When an O atom (bonded to 2 In and 2 Zn; 3.18 Å from the defect) at an O vacancy (charge +2; the missing O was bonded to 1 Ga and 3 Zn; nearest metals Zn at 2.1 Å, Zn at 2.1 Å, Ga at 2.1 Å, Zn at 2.3 Å and Ga at 3.1 Å) in amorphous InGaZnO4 is calculated with r2SCAN (remark: such values missed their lab check; a learned potential made the glass), the ¹⁷O NMR quadrupolar coupling parameter C_Q is -1.18 MHz and the quadrupole asymmetry parameter η is 0.84.